When a neutral Na antisite on the Li site (Na_Li) in ordered Na₀.₅Li₀.₅TaO₂ (P3̄m1) (-0.8% biaxial strain in the (0001) plane, 32-atom supercell) is calculated with PBE, the mean outward displacement of first-shell atoms from the defect site is 0.074 angstrom and the greatest distance moved by any host atom is 0.077 angstrom.
When a neutral vacancy on the Se sublattice (V_Se) in ordered Zn₀.₅Hg₀.₅S₀.₇₅Se₀.₂₅ (Pmm2) (supercell size: 32 atoms) is calculated with PBE, the mean outward displacement of first-shell atoms from the defect site is -0.165 angstrom and the greatest distance moved by any host atom is 0.813 angstrom.
We ran PBEsol on a neutral vacancy on the O sublattice (V_O) (site 2 of 8) in ordered MgGa₀.₅Al₁.₅O₄ (Cm) (supercell size: 28 atoms) and found that its mean outward displacement of first-shell atoms from the defect site is 0.022 angstrom and its greatest distance moved by any host atom is 0.036 angstrom.
We ran PBEsol on a neutral Cu-on-Ge antisite in Cu2ZnGeTe4 (I-42m) (under -0.5% of biaxial strain in the (001) plane (on the ordered crystal's own axes), 32-atom cell) and found that its mean outward displacement of first-shell atoms from the defect site is -0.125 angstrom and its greatest distance moved by any host atom is 0.125 angstrom.
We ran PBEsol on a neutral vacancy on the Sb sublattice (V_Sb) in Na₃O₃Sb (I4̄3m) (supercell size: 28 atoms) and found that its mean outward displacement of first-shell atoms from the defect site is 0.263 angstrom and its greatest distance moved by any host atom is 0.264 angstrom.
We ran PBE on a neutral vacancy on the N sublattice (V_N) (site 1 of 4) in In₃N₇Sc₄ (C2/m) (supercell size: 42 atoms) and found that its mean outward displacement of first-shell atoms from the defect site is 0.109 angstrom and its greatest distance moved by any host atom is 0.112 angstrom.
We ran r2SCAN on a neutral vacancy on the O sublattice (V_O) (4-fold site) in O₆Pt₃Zn (Cmmm) (supercell size: 30 atoms) and found that its mean outward displacement of first-shell atoms from the defect site is 0.017 angstrom and its greatest distance moved by any host atom is 0.203 angstrom.
We ran PBEsol on a neutral vacancy on the B sublattice (V_B) in AlB2-type chromium diboride (supercell size: 24 atoms) and found that its mean outward displacement of first-shell atoms from the defect site is -0.058 angstrom and its greatest distance moved by any host atom is 0.058 angstrom.
We ran PBEsol on a neutral Si vacancy (site 3 of 9) in GeSi9 (P1) (30-atom cell) and found that its mean outward displacement of first-shell atoms from the defect site is -0.346 angstrom and its greatest distance moved by any host atom is 0.458 angstrom.
We ran PBEsol on a neutral Ge antisite on the Si site (Ge_Si) (site 1 of 5) in ordered Ge₀.₃₇₅Si₀.₆₂₅ (Cm) (supercell size: 32 atoms) and found that its mean outward displacement of first-shell atoms from the defect site is 0.040 angstrom and its greatest distance moved by any host atom is 0.040 angstrom.
When a neutral vacancy on the Cd sublattice (V_Cd) (site 2 of 2) in CdTe₃Zn₂ (Cm) (supercell size: 36 atoms) is calculated with PBE, the mean outward displacement of first-shell atoms from the defect site is -0.271 angstrom and the greatest distance moved by any host atom is 0.335 angstrom.
When a neutral vacancy on the In sublattice (V_In) in AsGaInN (R3m) (supercell size: 28 atoms) is calculated with PBE, the mean outward displacement of first-shell atoms from the defect site is 0.398 angstrom and the greatest distance moved by any host atom is 0.404 angstrom.